DFT results

According to hybrid DFT (HSE06), the (100) facet of Ba2CaMgAl2F14 (#15) (terminated by F over Ba, from the bulk band edges) has an ionization potential of 8.99 eV.
At the hybrid DFT (HSE06) level, the (001) surface of RuGa2 (Fddd) (ending in RuGa2 over RuGa2, from the bulk band edges) shows an ionization potential of 4.01 eV.
According to DFT (r2SCAN), the (100) surface of double perovskite Sr2AlTaO6 (Fm-3m) (ending in AlTaO4 over Sr2O2, from the bulk band edges) has an ionization potential of 6.32 eV.
At the hybrid DFT (HSE06) level, the (010) facet of yttrium monoaluminate (#63) (terminated by 2 Al over 2 O, from the bulk band edges) shows an ionization potential of 7.56 eV.